At the PBE level, NaNbF3 (Pm-3m) (at 12 GPa) shows a density of states within about 0.2 eV of the Fermi energy of 0.981 states/eV per atom.
At the MACE-MPA-0 (machine-learned potential) level, SiO2 (Ama2) (-2% biaxial strain in the (100) plane) shows a strain energy of 2.460 meV/atom and a ⟨σ$_∥$⟩ (tension positive) of -1.287 GPa.
According to rev-vdW-DF2, NbWGeSi$_3$ (No. 38) (ε$_{biax}$ = +3.6% in the (100) plane, all other strains zero) has a theoretical E$_{gap}$ of 0.0 eV.
At the PBEsol level, Nb2VRu3Si3 (Amm2) shows a V/N of 14 A^3/atom.
According to GFN1-xTB (tight binding), Ga5P3As2 (R3m) has a V/N of 23 A^3/atom.
According to LAK, LaYAl2O6 (R32) has a theoretical direct gap E$_g$,dir of 5.195 eV.
At the LDA level, Hf$_5$NbN$_6$ (No. 12) (remark: doubtful: it includes the strain energy of another functional's geometry) shows a heat of formation of -2.3 eV atom⁻¹.
At the PBE+D4 level, InGa2AlSe4 (P3m1) (-2% biaxial strain in the (0001) plane) shows an electron effective mass of 0.50 m₀.
According to PBE, KPb$_2$Br$_5$ (No. 140) has a V/N of 34 A^3/atom.
According to PBE, Hf$_3$Zr$_2$N$_5$ (No. 166) has a cell parameter a of 3.224 Å, a unit-cell parameter c of 39.50 Å, a mass density of 11.04 g cm⁻³, a mean NN distance of 2.266 Å, a shortest Hf nearest-neighbour distance of 2.248 Å and a maximum distance from Hf to its first-shell neighbors of 2.276 Å.
At the PBE level, Sc$_2$YAl$_3$O$_9$ (No. 65) shows a maximum distance from Al to its first-shell neighbors of 1.869 Å.
At the PBE+D3(BJ) level, HfVSe$_4$ (No. 164) shows a theoretical E$_{gap}$ of 0.0 eV.
At the PBEsol level, TiSn2HfO8 (P-1) shows a transverse sound velocity v$_t$ of the polycrystalline aggregate of 3.720 km s⁻¹ and a Debye temperature from elastic constants of 543.5 K.
At the B3LYP level, Be3HgS2Te2 (R3m) shows a theoretical direct gap E$_g$,dir of 1.991 eV.
According to PBE, B$_2$NP (No. 156) has a density of states within about 0.4 eV of the Fermi energy of 0.233 states/eV per atom.
According to LDA, TiZr$_2$O$_6$ (No. 71) (at 5 GPa) has a cell parameter a of 3.495 Å, a lattice constant b of 4.916 Å, a unit-cell parameter c of 10.36 Å, a mass density of 6.088 g cm⁻³, a mean NN distance of 2.087 Å and a shortest Ti nearest-neighbour distance of 2.061 Å.
According to GFN1-xTB (tight binding), In$_3$GaN$_4$ (No. 8) (biaxial ε$_∥$ = -2.4%, (001) plane) has a V/N of 16 A^3/atom.
At the PBE level, Ta$_2$O$_5$ (No. 55) shows a relative total energy (I4/mmm phase taken as zero) of -53.32 meV/atom.
At the r2SCAN+rVV10 level, Se (No. 152) (remark: doubtful: it relaxed to a cell whose proportions differ from the given one's by over 8%) shows a Debye temperature from elastic constants of 170.0 K. When it is measured, the Debye temperature is 150 K (hexagonal, determined at low temperature).
At the HSE06@PBE level, Al2GaInSe6 (R3) (remark: doubtful: the step to a band edge, which was taken from another method's bands, may not hold here) shows a theoretical E$_{gap}$ of 1.0 eV.
According to PBE, cryolite-type Na$_3$YF$_6$ has an electron effective mass of 0.58 m₀.
According to GFN1-xTB (tight binding), CSi$_7$ (No. 156) has a V/N of 19 A^3/atom.
According to LDA, SrMg$_4$Hf (No. 187) has a V/N of 25 A^3/atom.
According to PBEsol, MnNi$_3$Al$_2$ (No. 139) (ordered, space group I4/mmm, 56% unlike pairs) has a theoretical E$_{gap}$ of 0.0 eV.
At the revTPSS level, HfTaNb2N4 (P2/m) (at 5 GPa) shows a density of states within about 0.2 eV of the Fermi energy of 0.385 states/eV per atom.
At the PBE level, Li4In3GaSe8 (R3m) (+1% biaxial strain in the (0001) plane) shows a cell parameter a of 8.451 Å, a unit-cell parameter c of 20.69 Å, a mass density of 4.180 g cm⁻³, a mean NN distance of 2.503 Å, a shortest Ga nearest-neighbour distance of 2.331 Å and a maximum distance from Ga to its first-shell neighbors of 2.587 Å.
According to PBEsol, ZrNbO$_4$ (No. 123) has a cell parameter a of 3.552 Å, a unit-cell parameter c of 4.971 Å, a mass density of 6.570 g cm⁻³ and a mean NN distance of 2.157 Å.
According to PET-OMAD-S (machine-learned potential), In$_3$PAs$_2$ (No. 44) has a Debye temperature from elastic constants of 248.8 K.
According to revPBE+D3(BJ), rutile GeO$_2$ (biaxial ε$_∥$ = -1%, (100) plane) has a strain energy of 2.131 meV/atom and a ⟨σ$_∥$⟩ (tension positive) of -3.489 GPa.
According to rSCAN, CaBrCl (P2/m) (+1.2% biaxial strain in the (001) plane) has a hole effective mass m$_h$* harmonically averaged over directions of 1.988 m₀.
At the PBEsol level, CaZrO$_3$ (No. 99) (constrained to the PbZrO$_3$ lattice) shows a frequency of the lowest Γ-point optical mode (negative values denote imaginary frequencies) of 47.63 cm^-1.
According to PBE, InGaN$_2$ (No. 8) (+1.5% [010] uniaxial strain) has an electron effective mass of 0.05 m₀.